Compound & Theory & Energy of formation [eV/atom] \\
\hline
double perovskite strontium yttrium tantalate & DFT (PBE) & -3.18 \\